r²SCAN+rVV10 run on KLi2NpBr6 (R3) finished: sizes of spin moments (with spin-orbit coupling, Np) = 3.64 μB, net spin moment (with spin-orbit coupling) = 3.88 μB per formula unit
r²SCAN+rVV10 run on Cs3Tl2NpCl9 (P-3m1) finished: sizes of spin moments (with spin-orbit coupling, Np) = 2.74 μB
r²SCAN run on Hf2NbFe (P4/mmm) finished: sizes of spin moments (with spin-orbit coupling, Hf) = 0.15 μB, sizes of spin moments (with spin-orbit coupling, Fe) = 1.29 μB, net spin moment (with spin-orbit coupling) = 0.54 μB per formula unit
r²SCAN run on CsHg2F8 (Immm) finished: sizes of spin moments (with spin-orbit coupling, Hg) = 0.15 μB